Computed values

formula  symmetry  method  remark  enthalpy of formation [eV per atom]  lab value
La3S2Se  P-3m1, trigonal  PBEsol  -  -2.18  -
Ag3Au3Sn2  P-6m2, hexagonal  HSE06  -  -0.04  -
AgK2LiO2  I4/mmm, tetragonal  PBEsol  -  -1.08  -
CuHgLiS4Si  I-4, tetragonal  r2SCAN  -  -0.76  -
As2Mg2NaRb  P4mm, tetragonal  LDA  -  -0.65  -
As2BaHfO8  C2/m, monoclinic  PBEsol  -  -2.26  -
Ba2CuGe6Pd  Amm2, orthorhombic  PBEsol  -  -0.53  -
LuN3W  P21/m, monoclinic  HSE06  doubtful: it includes the strain energy of another functional's geometry  -0.99  -
CuAlSe2 (copper aluminum selenide)  P42/m, tetragonal  LDA  -  -0.45  -
La2Ag2Al  Immm  LDA  -  -0.33  -
La2O2Zn  I4/mmm, tetragonal  r2SCAN  -  -2.49  -
Au4Cd2La5Y  I4mm, tetragonal  AM05  doubtful: it includes the strain energy of another functional's geometry  -0.56  -
Al5CuMo2  P4/mmm, tetragonal  mBEEF  doubtful: it includes the strain energy of another functional's geometry  -0.32  -
HgSSe2TeZn3  Pmm2, orthorhombic  r2SCAN  -  -0.63  -
NbPt2W  Pmmm, orthorhombic  HSE06  doubtful: it includes the strain energy of another functional's geometry  -0.49  -
Z phase (CrNTa)  -  r2SCAN  -  -0.81  -
In3Al2N3P2  R3m  r2SCAN+SOC  -  -0.37  -
Zr3Pt2PdZn3  P-62m  PBEsol  -  -0.77  -
C4Nb2TaTi  P3m1, trigonal  PBEsol  -  -0.20  -
P3PbSbSn2Zn  P1, triclinic  HSE06  -  0.00  -
BaZrCu  P4/nmm  MACE-MPA-0 (machine-learned potential)  doubtful: it relaxed to a cell whose proportions differ from the given one's by over 8%  0.15  -
Mn2AlB2 MAB phase  Cmmm  LDA  doubtful: it includes the strain energy of another functional's geometry  -0.51  -
MoS4Sn  Cm, monoclinic  r2SCAN+rVV10  -  -0.48  -
Hf3S5Se5Sn2  P3m1, trigonal  rVV10  -  -1.04  -
BGa2LaRu2  P4/mmm, tetragonal  WC  doubtful: it includes the strain energy of another functional's geometry  -0.63  -
Cd2HgSeTe2  P3m1, trigonal  r2SCAN  -  -0.48  -
Al9NbTaTi  Fmm2, orthorhombic  r2SCAN+SOC  -  -0.43  -
B2Nb4PSn  P-6m2, hexagonal  rSCAN  doubtful: it includes the strain energy of another functional's geometry  -0.71  -
LiNbO6Se  R3, rhombohedral  r2SCAN  doubtful: two programs disagree under PBEsol  -1.75  -
Cu3AuSn2  P-3m1  HSE06  -  0.06  -
palmierite-type Ba3O8P2  -  PBEsol  -  -2.98  formation enthalpy = -992 kcal/mol (298 K)
LuAuO  P4/nmm  SevenNet-l3i5+D3(BJ) (machine-learned potential)  -  -2.30  -